YMn₂SnSi (#107), -1% uniaxial strain along [110] by PET-OMat-S (machine-learned potential) => volume 18 Å³/atom